## In2GaAlP4 (Cm)
HSE06 results
theoretical bandgap: 2.1 eV
measured: Al0.25Ga0.25In0.5P (alloy, F-43m): band gap = 2.25 eV (disordered alloy, at direct-indirect crossover composition)

## rutile WO2 (P42/mnm), +2.4% biaxial strain in the (001) plane
RPBE results
theoretical bandgap: 0.0 eV

## ZrS2 (Fm-3m)
MS2 results
theoretical bandgap: 0.2 eV
measured: ZrS2 (C6, P-3m1): band gap = 1.68 eV (indirect)

## Pt5SSe6Te3 (P3m1, #156), under biaxial strain of +1% in the (0001) plane, other dimensions fixed
r2SCAN+D3(BJ) results
theoretical bandgap: 0.0 eV